Simulation summary

wurtzite GaN [P63mc], Sc on Ga's site next to interstitial N, charge 0, C1 but nearly Cs symmetry, local vibrational mode: the 3rd highest of 3, in a phonon gap; DFT-r2SCAN (remark: its lab check passed, but had no case like this); isotopic shift in harmonic frequency on replacing the defect's ¹⁴N with ¹⁵N: -2.3 cm-1
cubic indium(III) phosphide [F-43m], Li_In, charge -2, Td symmetry, local vibrational mode: the 3rd highest of 3, 3-fold degenerate, in a phonon gap; DFT-r2SCAN (remark: its lab check passed, but had no case like this); harmonic isotope shift for ⁷Li → ⁶Li substitution at the defect Li site: 2.2 cm-1
ferroelectric orthorhombic hafnium dioxide, C_O–H_i pair, charge +3, at a 3-fold site of O, C1 symmetry, local vibrational mode: the 4th highest of 5, mainly a stretch of O-C; DFT-r2SCAN (remark: its lab check passed, but had no case like this); harmonic isotope shift ν(¹³C) − ν(¹²C) for substitution of the defect C atom: -23.0 cm-1; harmonic isotopic shift on replacing ¹⁶O with ¹⁸O at a site 1.44 Å from the defect's C: -15.7 cm-1
3C-SiC [F-43m], B on Si's site next to C on Si's site, 3C polytype, charge +1, Cs symmetry, local vibrational mode: the highest of 6, mainly a stretch of C-C; DFT-r2SCAN (remark: the structure may be metastable in r2SCAN); harmonic isotope shift ν(¹³C) − ν(¹²C) for substitution of the defect C atom: -21.2 cm-1; change in harmonic wavenumber when one carbon-12 atom 1.50 Å from the defect's carbon is replaced by carbon-13: -15.9 cm-1
zinc-blende gallium(III) arsenide [F-43m], Be_Ga–Si_Ga pair, charge 0, Cs symmetry, local vibrational mode: the 4th highest of 6; DFT-r2SCAN; Δω_harm (²⁸Si→³⁰Si at defect Si): -10.2 cm-1
hexagonal lanthanum(III) oxide [P-3m1], H_i–O_i pair, charge -1, at a 6-fold site of O, C2h symmetry, local vibrational mode: the 3rd highest of 5; DFT-r2SCAN (remark: the structure may be metastable in r2SCAN); H→D isotope shift of the defect's harmonic vibrational frequency: -287.7 cm-1; harmonic H/D frequency ratio with the defect's H replaced by D: 1.359
beta-gallia, In_Ga–Si_Ga pair, charge +1, at a 6-fold site of Ga and a 4-fold site of Ga, C1 symmetry, local vibrational mode: the 4th highest of 4, mostly of atoms other than the defect's Si; DFT-r2SCAN (remark: its lab check passed, but had no case like this; may lie within the host's longitudinal optical band); Δω_harm (²⁸Si→³⁰Si at defect Si): -1.7 cm-1
monoclinic zirconium oxide [P21/c], C_O–Ca_Zr pair, charge -1, at a 3-fold site of O, C1 symmetry, local vibrational mode: the only one, mainly a stretch of O-C; DFT-r2SCAN (remark: its lab check passed, but had no case like this); harmonic isotope shift ν(¹³C) − ν(¹²C) for substitution of the defect C atom: -23.8 cm-1; harmonic isotopic shift on replacing ¹⁶O with ¹⁸O at a site 1.44 Å from the defect's C: -14.7 cm-1